At the one-shot HSE06 on r²SCAN+rVV10 orbitals and geometries level, a free-standing (011) film of 5 cation layers cut from polar orthorhombic (Pca21) ZrO2 (polar axis c, bare) (remark: not checked against measurements; it may have no barrier to the lower form; only metastable; the k-mesh can miss a band edge) shows an ionisation energy (polarization's positive face) of 5.63 eV, an ionisation energy (polarization's negative face) of 6.94 eV, an electron affinity (polarization's positive face) of 1.48 eV, an electron affinity (polarization's negative face) of 2.79 eV and a calculated band gap (counting any surface states) of 4.15 eV.
According to r²SCAN+rVV10, an m-HfO₂ (001) slab in vacuum (P21/c, 6 cation layers) (with 2 adsorbed NH₃ per face in a 26 Å² surface unit cell) (remark: not checked against measurements; sensitive to the arrangement of H; the k-mesh can miss a band edge) has an ionisation energy (mean of both faces) of 4.36 eV.
At the one-shot HSE06 on r²SCAN+rVV10 orbitals and geometries level, a free-standing (211) slab of antipolar orthorhombic (Pbca) Hf₀.₅Zr₀.₅O₂ with 4 cation layers (indices in the a, b, c = 10.0, 5.2, 5.1 Å setting, Hf/Zr alternating plane by plane, adsorbate-free) (remark: this method missed its lab check; the k-mesh can miss a band edge) shows an ionisation energy (from the bulk band edge, face with the higher vacuum level) of 8.26 eV and an ionisation energy (from the bulk band edge, face with the lower vacuum level) of 8.23 eV.
According to r²SCAN+rVV10, a free-standing β-Ga₂O₃ (100) slab (C2/m phase) with 6 cation layers (+2% biaxially strained bare slab, indexed to a 12.2 × 3.0 × 5.8 Å cell) (remark: the same calculation in HSE06 missed its lab check; the k-mesh can miss a band edge) has an ionisation energy (from the bulk band edge, mean of both faces) of 7.25 eV.
At the HSE06 on r²SCAN+rVV10 geometries level, a free-standing (0001) film of 3 cation layers cut from wurtzite (P63mc) ZnO (2×2 cell, with 1 × (O²⁻ added on the positive face and O²⁻ taken off on the negative face) per 36 Å² cell) (remark: not checked against measurements; the k-mesh can miss a band edge) shows an ionisation energy (polarization's positive face) of 6.69 eV, an ionisation energy (polarization's negative face) of 6.79 eV, an electron affinity (polarization's positive face) of 5.10 eV, an electron affinity (polarization's negative face) of 5.20 eV and a calculated band gap (counting any surface states) of 1.59 eV.
According to one-shot HSE06 on r²SCAN+rVV10 orbitals and geometries, an isolated TiO₂(001) slab of 4 cation planes built from the α-PbO₂-like Pbcn phase (indices based on a 4.5 × 5.5 × 4.9 Å unit cell, bare surfaces) (remark: not checked against measurements; the k-mesh can miss a band edge) has an ionisation energy (mean of both faces) of 8.00 eV.
According to r²SCAN+rVV10, a freestanding (110)-oriented film of rocksalt MgO (Fm-3m, 10 cation layers thick) (2×2 in-plane cell, uptake of 5 H₂O per face per 50 Å²) (remark: the same calculation in HSE06 missed its lab check; some molecules are loosely bound and turn easily; sensitive to the arrangement of H; the k-mesh can miss a band edge) has an ionisation energy (from the bulk band edge, mean of both faces) of 6.71 eV.
At the r²SCAN+rVV10 level, a free-standing (112̄0)-cut membrane of corundum-structured Al₂O₃ (R3̄c) comprising 6 cationic layers (+2% biaxially strained bare slab, indexed to a 4.8 × 4.8 × 13.0 Å cell) (remark: the same calculation in HSE06 missed its lab check; the k-mesh can miss a band edge) shows an ionisation energy (from the bulk band edge, mean of both faces) of 8.60 eV.